{"compound": "phenacite-type Ge₃N₄(0001) surface", "system": "6.2 Å film", "method": "DFT (PBE)", "average nearest-neighbor distance ⟨d_NN⟩ [Å]": 1.811, "film thickness (nucleus to nucleus) [Å]": 5.327, "min. internuclear distance [Å]": 1.761}
{"compound": "VOCl", "space_group": "Pmmn", "system": "atomically thin sheet, 1 layer", "method": "r2SCAN+rVV10", "valence band maximum below the vacuum level [eV]": 5.6}
{"compound": "HfZr₂TiO₈", "space_group": "I-42m", "system": "point defect Hf_Zr[0], 24-atom cell", "method": "DFT (PBEsol)", "average nearest-neighbor outward relaxation at the defect site [Å]": -0.007, "largest displacement magnitude among host-lattice atoms [Å]": 0.010}
{"compound": "CeAsS", "space_group": "P4/nmm", "system": "(100) surface, 3.9 Å film", "method": "DFT (PBE)", "remark": "doubtful", "density of states within about 0.2 eV of the Fermi energy [states/eV per atom]": 2.478}
{"compound": "Al₄TeSeS₂", "space_group": "P3m1", "system": "point defect P_S (site 1 of 2), 1 in 8", "method": "SevenNet-l3i5+D3(BJ) (machine-learned potential)", "substitution energy E_sub [eV]": 2.1}
{"compound": "Y₂ScNbO₇(0 1 0) surface", "space_group": "Cm", "system": "14.4 Å film", "method": "DFT (PBE)", "computed band gap E_g [eV]": 3.7}
{"compound": "Ga₃AlAs₄(11-20) surface", "space_group": "P3m1", "system": "8.0 Å film", "method": "DFT (r2SCAN)", "average nearest-neighbor distance ⟨d_NN⟩ [Å]": 2.422, "film thickness (nucleus to nucleus) [Å]": 6.435, "min. internuclear distance [Å]": 2.398}
{"compound": "L10 PdAu", "space_group": "P4/mmm", "method": "DFT (PBE)", "incompressibility [GPa]": 159}
{"compound": "alpha-Si₃N₄", "system": "point defect Ge_Si (site 2 of 2), 1 in 12", "method": "PBE+D3(BJ)", "remark": "doubtful: it includes the strain energy of another functional's geometry", "substitution energy E_sub [eV]": 2.5}
{"compound": "Si2GeSn", "space_group": "R3m", "system": "neutral Si interstitial, 28-atom cell", "method": "DFT (PBEsol)", "density of states within about 0.4 eV of the Fermi energy [states/eV per atom]": 0.140}
{"compound": "NbVO₅", "space_group": "Cm", "method": "DFT (PBEsol)", "min. internuclear distance [Å]": 1.591}
{"compound": "Ba₂TiSnO₆", "space_group": "Fm-3m", "method": "DFT-LDA", "computed band gap E_g [eV]": 2.6}